Simulation summary

We ran TASK on AgGa2S3I [Cm] and found that its calculated largest eigenvalue gap in the neighborhood of the Fermi level is 2.307 eV and its calculated highest occupied to lowest unoccupied eigenvalue gap is 2.307 eV.
When monoclinic Sr2Ga2Ge [C2/m] is calculated with PET-MAD-S 1.6 (machine-learned potential), the lowest optical-branch frequency at the BZ center (negative for an imaginary mode) is 37.80 cm^-1.
We ran DFT (PBEsol) on the trigonal Mn3Rh2Pt(10-10) surface [P-3m1] (7.4 Å film) and found that its mean NN distance is 2.511 Å, its z_max − z_min of the slab's atomic positions is 6.204 Å and its shortest interatomic distance is 2.381 Å.
We ran mBEEF on the point defect Nb(W) in trigonal WMoSe2Te2 [P-3m1] (1 in 6) (remark: doubtful: it includes the strain energy of another functional's geometry) and found that its substitutional energy is -1.27 eV.
We ran r2SCAN+D3(BJ)-ATM on BiVO4 [Pnna] and found that its calculated largest eigenvalue gap in the neighborhood of the Fermi level is 2.447 eV and its calculated highest occupied to lowest unoccupied eigenvalue gap is 2.447 eV.
We ran r2SCAN meta-GGA on the point defect Sb(Os) in monoclinic RuOsTe4 [P2/m] (1 in 4) and found that its a is 5.437 Å, its length of lattice vector b is 4.117 Å, its lattice parameter c is 6.578 Å, its mean dopant-site bond length (CN = 6) is 2.936 Å and its relative variation of the volume per atom is 5.829 %.
When the tetragonal Au5Ag4Zn(110) surface [P4/mmm] (8.1 Å film) is calculated with DFT (PBEsol), the surface energy σ is 1.17 J m⁻².
When monoclinic Ca5Ag [C2/m] is calculated with HSE06 hybrid DFT, the density of electronic states g(E) within roughly 0.4 eV on either side of the Fermi level is 0.829 states/eV per atom.
When the point defect Pb(Ga) in orthorhombic InGaAsSb [Pmn2_1] (1 in 8) is calculated with r2SCAN+rVV10+SOC, the substitutional energy is 1.32 eV.
We ran MVS on a (001) thin film of MgScPt (about 8 Å thick (on the ordered crystal's own axes), with Ti for the outermost Sc) and found that its density of electronic states g(E) within roughly 0.2 eV on either side of the Fermi level is 0.752 states/eV per atom.
When tetragonal ZrTi2Fe3 [P4/mmm] is calculated with OFR2, the density of electronic states g(E) within roughly 0.2 eV on either side of the Fermi level is 0.322 states/eV per atom.
When the point defect As(Se) in trigonal Nb2Pt3S8Se2 [P-3m1] (1 in 6) is calculated with r2SCAN+D3(BJ), the substitutional energy is 0.76 eV.
When a neutral Cu vacancy in TiRhCuAl [F-43m] (32-atom cell, from the pure elements) is calculated with r2SCAN+D3(BJ), the defect formation enthalpy ΔH_f is 0.78 eV.
We ran r2SCAN meta-GGA on the (010) surface of K2SrCd2O4 [C2/m] (3.7 Å film) and found that its calculated minimum direct energy gap is 1.937 eV.
We ran DFT-LDA on the trigonal Cs2PbCl6(10-10) surface [P-3m1] (18.9 Å film) and found that its ionisation energy is 6.39 eV.
When the neutral point defect V(Ta) (site 1 of 5) in monoclinic Ta5C2N3 [Cm] (30-atom cell, from the pure elements) is calculated with r2SCAN meta-GGA, the defect formation enthalpy ΔH_f is 3.83 eV.
We ran WC on CuTa2O6 [Immm] (remark: doubtful: the moment doesn't fit the electron count, so bands are partly filled on this k-mesh) and found that its largest single-site spin moment (m_max) is 0.549 Bohr magnetons.
We ran PET-OMat-S (machine-learned potential) on Cs2SrSn2S4 [C2/m] and found that its heat of formation is -1.12 eV atom⁻¹.
We ran r2SCAN meta-GGA on the neutral point defect Te(i) in trigonal Pt5Se9Te [P3m1] (45-atom cell, from the pure elements) (remark: doubtful: it includes the strain energy of another functional's geometry) and found that its defect formation enthalpy ΔH_f is 2.36 eV.
We ran r2SCAN+rVV10 on the neutral point defect Pd(Pt) in tetragonal Ca2PtPd3Al4 [P-4m2] (40-atom cell, from the pure elements) and found that its defect formation enthalpy ΔH_f is 0.60 eV.
We ran r2SCAN meta-GGA on the neutral point defect V(Ga) in monoclinic Ir2Ga [P2/m] (24-atom cell, Ga-rich) and found that its defect formation enthalpy ΔH_f is 2.49 eV.
When the (101) surface of NbCrN [P4/nmm] (11.1 Å film) is calculated with r2SCAN meta-GGA, the surface energy σ is 3.65 J m⁻².
When the (010) surface of Au2Ag7Ga2 [C2/m] (8.0 Å film) is calculated with HISS (remark: doubtful: it includes the strain energy of another functional's geometry), the surface energy σ is 1.09 J m⁻².
When YPt2Cu [I4/mmm] is calculated with DFT (PBEsol), the heat of formation is -0.74 eV atom⁻¹.
We ran r2SCAN+SOC on the neutral point defect V(Ge) (site 3 of 3) in monoclinic SnGe5Te6 [Pm] (24-atom cell, from the pure elements) (remark: doubtful: it includes the strain energy of another functional's geometry) and found that its defect formation enthalpy ΔH_f is 0.35 eV.
We ran rVV10 on the neutral point defect V(S) in rhombohedral Sn2SSe [R3m] (28-atom cell, from the pure elements) (remark: doubtful: it relaxed to a cell whose proportions differ from the given one's by over 8%) and found that its defect formation enthalpy ΔH_f is 2.35 eV.
We ran optB88-vdW on the tetragonal Fe4Pd5(110) surface [I4/mmm] (11.3 Å film) and found that its density of electronic states g(E) within roughly 0.2 eV on either side of the Fermi level is 0.956 states/eV per atom, its spin polarisation near the Fermi level is -71.23 % and its largest single-site spin moment (m_max) is 3.137 Bohr magnetons.
We ran SevenNet-l3i5 (machine-learned potential) on the point defect Au(Pd) in orthorhombic Ca2PtPdSn4 [Amm2] (1 in 4) (remark: doubtful: it relaxed to a cell whose proportions differ from the given one's by over 8%) and found that its substitutional energy is 0.61 eV.
We ran HSE06 hybrid DFT on the (11-20) surface of MgLuAlO4 [R3m] (8.4 Å film) and found that its calculated electronic band gap is 4.83 eV.
We ran PBEsol+DMFT on monoclinic Fe12GaSn [P2/m] and found that its largest long-lived d-shell local moment in the paramagnetic state is 2.286 Bohr magnetons and its maximum equal-time d-shell moment is 2.598 Bohr magnetons.
We ran HLE16 on the (010) surface of CdSnAsSb [Cc] (9.0 Å film) and found that its electron affinity (EA) is 5.00 eV.
When rhombohedral Hf6Nb6SnSi3 [R-3] is calculated with r2SCAN meta-GGA, the density of electronic states g(E) within roughly 0.4 eV on either side of the Fermi level is 0.897 states/eV per atom and the ΔH_mix relative to Hf3Nb3Si2 (R-3) and Hf3Nb3Sn2 (R-3) is 0.500 meV atom⁻¹.